the fourth transition state in the aqueous cleavage of the Ti-O bond of Ti(OH)3-OTi(OH)3 (a cluster model of TiO2) by H3PO4, 3 further explicit waters, etchant at 1 mol/L, a path on which the metal first binds the new group; at this point: Ti-O breaks by ωB97M-V/SMD//B3LYP-D4 -> WBI of the Ti–O bond to the leaving group 0.04, intrinsic atomic orbital partial charge on the central titanium atom 1.52 e, IAO partial charge of the leaving oxygen atom -0.76 e
gaseous ReF3⁺, quartet, cation of: rhenium trifluoride by ωB97X-D3(BJ) -> q_Hirshfeld(Re) 1.18 e, Hirshfeld charge on each F atom -0.06 e, Hirshfeld spin on Re 2.63, Hirshfeld spin population on each F atom 0.12
gaseous Ir(CH3C(O)CHC(CH2)O)(cod), cod: 1,5-cyclooctadiene by ωB97X-D3(BJ) -> magnitude of the dipole moment 2.24 D
pristine NiSi(010) in the Pnma setting with b as the smallest lattice parameter, F atom (bonded to Si of the surface; one of 3 alike) of reacted SF6 (split into F3S (on Ni) and 3 × F (on Si)), coverage 0.89 per nm² by r²SCAN+rVV10 (remark: the thin slab distorts; the surface is metastable, as it has a lower form; other products may be lower) -> r(F_ads–Si_surf) 1.61 Å, height h above the top non-H atom of the adsorbate-free slab 1.6 Å
bare platinum(111) versus amorphous SiO2, OH coverage 4.1 nm⁻², initial uptake of MoCl5 after the inhibitor acetylacetone (enol) (100 Pa; a full layer wherever it stays), precursor at 10 Pa by transition-state theory on rev-vdW-DF2//r²SCAN+rVV10 (no better than guessing on published processes) (remark: this method missed its lab check on sticking probabilities; first steps on ideal surfaces, not a film's selectivity; one patch of a glass that a learned potential made; the slab has a lower form; this approach missed its lab check on selectivity; uptake on SiO2 may be too low) -> decadic logarithm of the uptake rate ratio r(Pt(111))/r(SiO2) at 250 °C -5.1, decadic logarithm of the uptake rate ratio r(Pt(111))/r(SiO2) at 400 °C -4.1, decadic logarithm of the uptake rate ratio r(Pt(111))/r(SiO2) at 550 °C -3.5
low-density amorphous InGaZnO4 (4.75 g/cm³), O atom (bonded to 1 In and 2 Zn; 3.30 Å from the defect) at interstitial H (charge -1; as H on metal; nearest metals In at 1.9 Å, Zn at 1.9 Å, In at 2.3 Å, Ga at 3.1 Å and In at 3.3 Å) by r2SCAN (remark: not checked against measurements; a learned potential made the glass; usually not the lowest form at this charge; includes a lasting rearrangement of the glass; without the cell's charged background, about 0.2 eV higher per unit of positive charge; with the core hole its sign may differ) -> initial-state O 1s core-level shift (CLS) from the mean O binding energy in the defect-free film -0.55 eV, initial-state O 1s core-level shift (CLS) from the same atom's binding energy in the pristine structure -0.24 eV
gas-phase formation of In(CH3)2Cl and CH4 from In(CH3)3 and HCl by protonolysis by CCSD(T)//ωB97X-D3(BJ) -> Δ_rH(298 K) -160.5 kJ mol⁻¹
reaction CH3C(C)C(C)CH3* + O* → CH3C(C)C(C)CH2* + OH* on the Ru(10-11) surface by RPBE//rev-vdW-DF2 (remark: not checked against measurements) -> Δ_rE for separately adsorbed species 0.95 eV
clean (110)-oriented RuAl surface, surface Ru atom (bonded to 6 Al and 4 Ru, and to Cl of the adsorbate; 0.1 Å above the adsorbate-free surface's top heavy atom; one of 4 alike) beside intact adsorbed WCl6, coverage 1.00 per nm² by r²SCAN+rVV10 (remark: at best metastable, as a reacted form is lower) -> distance from Ru to its nearest bonded Al neighbour 2.55 Å, length of the longest ruthenium–aluminum bond 2.64 Å, smallest bonded Ru–Ru distance 2.89 Å, longest Ru–Ru bond length 3.05 Å, d(Ru–Cl_ads) 2.58 Å
solid Zr(C15H27NSi)(C5H5)(Me) (C15H27NSi has SMILES Cc1c(C)c(C)[c-]([Si](C)(C)[N-]C(C)(C)C)c1C), molecular crystal, space group Pna21, 4 formula units per primitive cell, an ordered model of a disordered crystal by rev-vdW-DF2 -> mass density 1.342 g/cc, smallest lattice constant 9.937 Å, median of the three unit-cell edge lengths 13.398 Å, maximum cell length 15.651 Å
the reaction hfac* + O* → CF3C(O)CC(CF3)O* + OH* on Ir(211), hfac: hexafluoroacetylacetonate by harmonic transition-state theory on rev-vdW-DF2 (remark: this method missed its lab check on barriers; a much lower path may exist) -> log10 of the forward reaction rate per site in s⁻¹ at unit coverages and 200 °C -3.7, log10 of the forward reaction rate per site in s⁻¹ at unit coverages and 300 °C -0.7, log10 of the forward reaction rate per site in s⁻¹ at unit coverages and 400 °C 1.4, log10 of the site-normalized backward rate constant in s⁻¹ at unit coverages, 300 °C -0.6
SiO2(101) surface (α-cristobalite) bearing 4.9 OH/nm² as single silanols, reaction O-SiMe3* + AlCl3 → O-AlCl2* + SiMe3Cl (inhibitor's displacement; following O-H* + SiMe3(NMe2) → O-SiMe3* + HNMe2; the grafted Si is bonded to one O of the surface), 1.63 nm² cell by RPBE//r²SCAN+rVV10 (remark: not checked against measurements) -> binding energy before reaction (negative if bound) -0.61 eV, reaction energy ΔE, separated reactants → separated products, at the most favorable site found -0.74 eV
monoclinic (P21/c) HfO2 with N on 3.12% of the anion sites and F on 3.12% of the anion sites, stress-free, Hf32O60N2F2 cell by r²SCAN+rVV10 (remark: not checked against measurements) -> average high-frequency dielectric constant ε_∞ 4.60
V_N near the SiO2/GaN(1-100) interface, 1.7 Å into the GaN from interface 1, total charge +2, reaction: H in the N vacancy → the vacancy + H on a nearby anion by r²SCAN + harmonic transition-state theory (remark: one path at one site in one model; may include a change elsewhere in the stack; only H's modes are counted; no tunnelling; not checked against measurements) -> factor by which the forward reaction is faster with hydrogen than with deuterium at 125 °C 1.7, factor by which the forward reaction is faster with hydrogen than with deuterium at 400 °C 1.5, ratio of reverse rate constants for H and D, k_r(H)/k_r(D), at 125 °C 5.2, ratio of reverse rate constants for H and D, k_r(H)/k_r(D), at 400 °C 2.8
short-circuited SrRuO3/PbTiO3/SrRuO3 (001) capacitor with a tetragonal P4mm film and RuO2-terminated electrodes, 17 cation planes thick, ending in PbO, cubic perovskite SrRuO3 strained to fit the film, abrupt single-domain model, with Sr in place of all the outermost cations at its top interface, at the top electrode by TASK on r²SCAN+rVV10 geometries (remark: the same calculation in r2SCAN+rVV10 missed its lab check; carriers spilled into the film in r2SCAN+rVV10, so barriers and fields reflect a pinned band edge, not the interface; sensitive to spin; a band edge is near the Fermi level in r2SCAN+rVV10, so carriers may spill into the film; includes any change in the interface's bonding) -> Δφ_Bn on switching P from pointing toward the electrode to pointing away from it 2.20 eV
Si(100)-(2×1) with every dimer capped by one OH and one H, the OH groups aligned on one side of the row, N atom (bonded to 3 Si of the surface) of reacted NF3 (split into N (on Si) and 3 × F (on Si)), coverage 0.85 per nm² by HSE06 ΔSCF on r²SCAN+rVV10 geometries (remark: other products may be lower) -> BE(N 1s) relative to E_vac of the surface prior to adsorption (single-line experimental calibration) 401.51 eV
clean (2×1)-reconstructed Si0.75Ge0.25(001) under −1.0% epitaxial strain, matched to Si, reaction GeH4(g) → GeH3* + H* (dissociative adsorption) at the two atoms of one dimer (bare Si and bare Si), 2.36 nm² cell by RPBE//r²SCAN+rVV10 (remark: r2SCAN+rVV10 missed its lab check on barriers; one random arrangement of the alloy) -> activation barrier relative to the adsorbed state 0.39 eV, ΔE_TS with reactants at infinite separation as reference 0.40 eV, activation energy of the reverse reaction 2.12 eV
clean (10-10)-oriented GaN surface, F atom (bonded to Ga of the surface) of reacted HF (split into F (on Ga) and H (on N)), coverage 1.01 per nm² by r²SCAN on r²SCAN+rVV10 geometries (remark: other products may be lower) -> Bader charge on F in the ground state -0.75 e, Bader charge on core-ionised F, counting the hole's positive charge 0.02 e, extra electrons in the adsorbate's Bader volumes with the core hole relative to the ground state (overestimate of charge transfer) 0.23
Li/Ti co-substituted wurtzite GaN with cation-site fractions of 12.5% Li and 25% Ti, stress-free, one quasi-random Ga30Ti12Li6N48 cell by LDA (remark: not checked against measurements) -> unit-cell edge length a 3.204 Å, c-axis lattice constant 5.043 Å
OH-terminated anatase TiO2(001) (4.7 terminal OH nm⁻²), Si atom (in C3H9Si; bonded to 3 C, and to O of the surface) of the adsorbed product of the step O-H* + SiMe3(NMe2) → O-SiMe3* + HNMe2, coverage 0.78 per nm² by r²SCAN ΔSCF on r²SCAN+rVV10 geometries (remark: not checked against measurements; the real surface's full reconstruction is left out; the product may have lower forms) -> Si 2p3/2 CLS (reference: Si bonded to N and 3 C in SiMe3(NMe2) vapor) 0.10 eV, initial-state part of the Si 2p3/2 shift (relative to Si bonded to N and 3 C in gaseous SiMe3(NMe2)) 1.07 eV, final-state (screening) part of the Si 2p3/2 shift (relative to Si bonded to N and 3 C in gaseous SiMe3(NMe2)) -0.97 eV
reaction SiCH3* + H* → CH4* + Si* on Mo(110) by rev-vdW-DF2 (remark: not checked against measurements) -> Δ_rE for separately adsorbed species 0.77 eV
B4 ZnO, Zn-site vanadium, charge +3, no free-carrier scattering, 1e20 defects/cm³, averaged over directions by r²SCAN + T-matrix and Boltzmann transport (remark: this method missed its lab check on dopants that give free carriers) -> κ_L (300 K, defect mass perturbation only) 47.3 W/m-K
gas-phase reaction [InMe2(OH)]2 → 2 InMe2(OH) by a collision-limit estimate on PBE0-D3(BJ) (remark: not checked against measurements) -> upper-bound log10 k(p→∞) at 200 °C, with k in s⁻¹ -1.2, upper-bound log10 k(p→∞) at 300 °C, with k in s⁻¹ 2.5, upper-bound log10 k(p→∞) at 400 °C, with k in s⁻¹ 5.1
free-standing Hf0.5Zr0.5O2 slab (parent phase: antipolar orthorhombic Pbca, orientation: (211), cation layers: 5), indexed on a 10.0 × 5.2 × 5.1 Å cell, Hf and Zr in alternate planes, with 8 H2O taken up on each face per 90 Å² cell by r²SCAN+rVV10 (remark: not checked against measurements) -> energy measured from the monoclinic (P21/c) bulk and a reservoir of free H2O at 0 K -46.6 meV per cation, parent-crystal ΔE vs. bulk monoclinic (P21/c) 21.6 meV per cation